DFT results

Task: estimate the r²SCAN on r²SCAN+rVV10 geometries result for a surface O atom (bonded to 2 Si, and to Mo of the adsorbate; 0.8 Å below the adsorbate-free surface's top heavy atom; one of 2 alike) beside reacted Mo(NMe2)4 (split into C6H18MoN3 (on O) and C2H6N (on Si)) on dried amorphous SiO2, with strained, exposed Si and 1.4 free OH per nm² (coverage 0.69 per nm²) (remark: one small patch, and a learned potential made the glass; the surface is metastable, as it has a lower form; other products may be lower; less sure, as electrons probably drifted into a level that the hole pulls down).
Answer: Bader charge of O (with the core hole, counting its charge) -0.96 e

Task: estimate the r²SCAN on r²SCAN+rVV10 geometries result for an O atom (bonded to C, and to Hf of the surface) of intact adsorbed CF3COOH on hydroxylated (-111) surface of monoclinic HfO2 with 2.3 terminal and 2.3 bridging OH groups per nm² (0.76 nm⁻² coverage) (remark: at best metastable, as a reacted form is lower; a bond of the surface opens).
Answer: Bader charge of O (ground state) -1.26 e, Bader charge of O (with the core hole, counting its charge) -0.72 e and adsorbate's gain of Bader electrons with the core hole (which overstates the charge transfer) 0.32

Q: What does r²SCAN on r²SCAN+rVV10 geometries give for an O atom (in C2F3O2; bonded to C; accepting an H bond from O) of reacted CF3COOH (split into C2F3O2 (on Al) and H (on O)) on bare, unpassivated (0001) surface of the α polymorph of Al2O3 (0.73 nm⁻² coverage) (remark: other products may be lower)?
A: The Bader charge of O (ground state) is -1.19 e.

Q: What does r2SCAN meta-GGA give for a gallium–nitrogen defect pair (Ga_Zn–N_O) in InGaZnO4 in P2/m (ordered Ga and Zn rows, Q = 0, site: O, coordination: 2 × Ga (d = 1.89–1.90 Å) + 2 × Zn (d = 1.99–2.34 Å))?
A: The Bader charge of O (mean over 2 atoms 3.5 Å from the defect's centre) is -1.30 e, the Bader charge of O (mean over 2 atoms 3.9 Å from the defect's centre) is -1.31 e, the Bader charge of O (one atom 4.0 Å from the defect's centre) is -1.28 e, the Bader charge of Zn (one atom 4.1 Å from the defect's centre) is 1.33 e and the Bader charge of O (mean over 2 atoms 4.5 Å from the defect's centre) is -1.30 e.